DFT results

r2SCAN+rVV10 predicts that zirconium nitride iodide/tin monosulfide bilayer has an interlayer binding energy per unit area of 16.2 meV/Å², a d_interlayer of 3.59 Å and an interface dipole (ID) of -0.123 eV.
r2SCAN predicts that Mn in Al at 700 K has a ΔG_seg (bulk → GB) of -0.090 eV, a strongest segregation energy of -0.162 eV and an excess volume per solute atom of -4.15 Å³.
a dielectric-dependent hybrid + spin-orbit coupling gives the KxNa1−xTaO3 (x = 0.5)/BaxSr1−xTiO3 (x = 0.5) heterojunction (substrate: K0.5Ag0.5NbO3(001)) (remark: this method failed a lab check: barrier for electrons) a conduction band step from K0.5Na0.5TaO3 to Ba0.5Sr0.5TiO3 of -0.206 eV.
r2SCAN+rVV10 predicts that Pm-3m strontium titanate (100) deposited on Pa-3 platinum diarsenide (100) has an ideal work of separation of 0.639 J/m2, a d_min (film–substrate) of 1.82 Å and a dipole-induced potential shift at the interface of -0.761 eV.
r2SCAN+rVV10 with HSE06 band edges predicts that Fm-3m Rb2O(110) on F-43m GaAs(110), fit 3 has a valence band step from GaAs to Rb2O of 0.0496 eV and a conduction band step from GaAs to Rb2O of 1.49 eV.
r2SCAN+rVV10 predicts that the gold(001)–bismuth oxychloride (001) interface has a vertical distance across the interface of 2.95 Å.
r2SCAN+rVV10 with HSE06 band edges predicts that Fd-3m silicon(100) with an I4/m barium calcium tungstate (110) overlayer has a valence band step from Si to Ba2CaWO6 of -3.29 eV and a conduction band step from Si to Ba2CaWO6 of -0.162 eV.
r2SCAN+rVV10 predicts that Fm-3m dysprosium dihydride (111) deposited on Im-3m tungsten(110) has an ideal work of separation of 2.71 J/m2, a d_min (film–substrate) of 1.89 Å and a contact potential difference of -1.98 eV.
r2SCAN+rVV10 gives F-43m zinc telluride (110) deposited on Pnma Sr3SiO(100) an ideal work of separation of 1.26 J/m2, a d_min (film–substrate) of 2.23 Å and a dipole-induced potential shift at the interface of 2.20 eV.
r2SCAN+rVV10 predicts that Fm-3m NbN(100) on P4mm BaTiO3(100) (remark: this method failed a lab check: work of separation) has an ideal work of separation of 1.79 J/m2.
r2SCAN+rVV10 predicts that Pm-3m PrMg(111) deposited on Fm-3m copper(111), coincidence cell 3 has an ideal work of separation of 2.29 J/m2, a d_min (film–substrate) of 2.35 Å and a contact potential difference of -1.41 eV.
r2SCAN predicts that Ba6Ga2O10 (No. 87) has a relative mass increase Δm/m0 for the first Ni uptake step of 3.5 %.
r2SCAN+rVV10 gives monolayer BiOI on Sb(0001) an unrelaxed work of adhesion of 0.212 J/m2, an out-of-plane spacing between the 2D layer and the electrode of 3.64 Å, a contact work function of 4.30 eV and a sheet-induced vacuum level shift of 0.197 eV.
r2SCAN with HSE06 band edges predicts that TiSi on InGaAs2(001) (remark: this method failed a lab check: a barrier's change between two contacts on one III–V crystal; this method failed a lab check: a barrier's change between two nitrides or other such compounds on Si or Ge) has an n-SBH of -0.130 eV and a p-SBH of 0.649 eV.
r2SCAN+rVV10 predicts that I4/mmm indium(101) deposited on Pmmn copper germanide (100), coincidence cell 4 has an ideal work of separation of 1.53 J/m2, a d_min (film–substrate) of 2.65 Å and a contact potential difference of -0.851 eV.
r2SCAN+rVV10 predicts that P63/mmc magnesium(0001) deposited on Fm-3m potassium oxide (111) has a d_min (film–substrate) of 3.74 Å and a dipole-induced potential shift at the interface of 1.78 eV.
r2SCAN+rVV10 predicts that Pnma MoGe2(001) on Fm-3m Cu(110), fit 2 has an ideal work of separation of 2.86 J/m2, a d_min (film–substrate) of 2.22 Å and a contact potential difference of -0.236 eV.
r2SCAN+rVV10 predicts that I4/m Nb5Se4(110) on Cmcm Al2TiO5(011) (remark: this method failed a lab check: work of separation) has an ideal work of separation of 0.751 J/m2.
HSE06 + spin-orbit coupling gives the In0.125Al0.4375Ga0.4375As0.8125P0.1875/germanium heterojunction (substrate: Ge(110)) (remark: this method failed a lab check: barrier for electrons) a conduction band step from In0.125Al0.4375Ga0.4375As0.8125P0.1875 to Ge of -0.291 eV.
r2SCAN gives Ir5Mg2SiB2 (No. 127) a G of 126 GPa and a Young modulus of 326 GPa.
r2SCAN+rVV10 gives Pmn21 Cu2MgSiS4(010) deposited on P-3m1 Li2CeN2(0001) an ideal work of separation of 0.935 J/m2, a d_min (film–substrate) of 1.95 Å and a dipole-induced potential shift at the interface of 2.46 eV.
r2SCAN+rVV10 gives Im-3m tantalum(100) deposited on I-42d silver gallium telluride (101) a d_min (film–substrate) of 2.82 Å and a dipole-induced potential shift at the interface of -0.771 eV.
r2SCAN+rVV10 gives I4/mmm indium(101) deposited on Pnma scandium aluminate (110) a d_min (film–substrate) of 2.21 Å and a dipole-induced potential shift at the interface of 0.758 eV.
r2SCAN+rVV10 gives R-3m ScAlCO(01-12) deposited on I4/mmm Ba2HfS4(001) an ideal work of separation of 0.705 J/m2, a d_min (film–substrate) of 2.34 Å and a dipole-induced potential shift at the interface of 0.706 eV.